First-principles data

Calculations on Ru$_8$CuAl$_7$ (space group I4/mmm) with PET-OMat-S (machine-learned potential) yield a shear modulus (Hill average) of 96.81 GPa, a Young's modulus (Hill average) of 249.5 GPa, an elastic constant C11 of 346.7 GPa, an elastic constant C12 of 88.88 GPa, an elastic constant C13 of 154.6 GPa and an elastic constant C33 of 282.2 GPa.